Simulation summary

crystal  space group  functional  remark  result
sarcopside-type Ni3(PO4)2  P21/c  Boltzmann equation in r2SCAN+U  without scattering by spins  r2SCAN+U Boltzmann-transport phonon thermal conductivity anisotropy factor (highest/lowest direction) at T = 300 K 1.67; lattice thermal conductivity along the least conductive direction at 300 K (r2SCAN+U) 6.15 W m-1 K-1; directionally averaged κ_L at 300 K (BTE, r2SCAN+U) 8.47 W m-1 K-1
ZnNi₂O₄  I4₁/a, no. 88  Boltzmann equation in r2SCAN+U  without scattering by spins  r2SCAN+U Boltzmann-transport phonon thermal conductivity anisotropy factor (highest/lowest direction) at T = 300 K 1.06; r2SCAN+U BTE phonon thermal conductivity κ_ph in the direction of poorest heat conduction at 300 K 21.54 W m-1 K-1; directionally averaged κ_L at 300 K (BTE, r2SCAN+U) 21.97 W m-1 K-1